According to DFT-PBEsol, tetragonal Pt4GaSn (1 0 1) in P4/mmm (6.8 Å thick film) has a work function of 4.58 eV.